crystal, symmetry, case, theory, remark, result
KZnSb, P-6m2, "In substituting for Zn, 1 in 8", r2SCAN, "doubtful: the moment doesn't fit the electron count, so bands are partly filled on this k-mesh", net magnetic moment of the simulation cell (spin only) 0.667 Bohr magnetons; largest local spin magnetic moment μ_spin 0.091 Bohr magnetons
orthorhombic nickel orthovanadate, "Cmce, #64", "Ga_V, site fraction 1/4", optPBE-vdW, -, net magnetic moment of the simulation cell (spin only) 9.999 Bohr magnetons; largest local spin magnetic moment μ_spin 1.470 Bohr magnetons
rhombohedral RbLi2SbBr6, "R-3, #148", "Sn_Sb, site fraction 1/4", AM05, -, net magnetic moment of the simulation cell (spin only) 0.990 Bohr magnetons; largest local spin magnetic moment μ_spin 0.260 Bohr magnetons
monoclinic Cr2TiO4 (chromium titanium oxide), "C2/c, #15", "Ga_Ti, site fraction 1/4", HSE06, doubtful, net magnetic moment of the simulation cell (spin only) 0.000 Bohr magnetons; largest local spin magnetic moment μ_spin 3.603 Bohr magnetons
tetragonal Rb3IrO4 (rubidium iridium oxide), "I4/mmm, #139", "Cl_O, 25% Cl doping", r²SCAN+D3(BJ)-ATM, -, net magnetic moment of the simulation cell (spin only) 1 Bohr magnetons; largest local spin magnetic moment μ_spin 0.409 Bohr magnetons
orthorhombic vanadium oxydifluoride, "Pnn2, #34", "N_O, site fraction 1/8", r²SCAN+D3(BJ)-ATM, -, net magnetic moment of the simulation cell (spin only) 7 Bohr magnetons; largest local spin magnetic moment μ_spin 0.818 Bohr magnetons
hexagonal Ca4OCl6, "P63mc, #186", "F_O, site fraction 1/4", HSE06, doubtful, net magnetic moment of the simulation cell (spin only) 0.500 Bohr magnetons; largest local spin magnetic moment μ_spin 0.055 Bohr magnetons
rhombohedral Zr6CI12, "R-3, #148", "neutral V_I (2-fold site), 38-atom simulation cell", PBEsol, -, net magnetic moment of the simulation cell (spin only) 1 Bohr magnetons; largest local spin magnetic moment μ_spin 0.198 Bohr magnetons
trigonal intermetallic TiTa3Mn8, "P3m1, #156", "neutral V_Mn (site 4 of 4), 36-atom simulation cell", PBEsol, doubtful, net magnetic moment of the simulation cell (spin only) 1.425 Bohr magnetons
triclinic CdZn5S2Se4, "P1, #1", "Ag_Zn (site 5 of 5), site fraction 1/10", HSE06, doubtful, net magnetic moment of the simulation cell (spin only) 0.000 Bohr magnetons; largest local spin magnetic moment μ_spin 0.000 Bohr magnetons
stannite copper zinc germanium sulfide, -, "W_Zn, site fraction 1/4", PBEsol, "doubtful: the moment doesn't fit the electron count, so bands are partly filled on this k-mesh", net magnetic moment of the simulation cell (spin only) 0.655 Bohr magnetons; largest local spin magnetic moment μ_spin 0.247 Bohr magnetons
karrooite (magnesium dititanate), "Cmcm, #63", "Cu_Ti, 8.33% Cu doping", r2SCAN, -, net magnetic moment of the simulation cell (spin only) 1 Bohr magnetons; largest local spin magnetic moment μ_spin 0.516 Bohr magnetons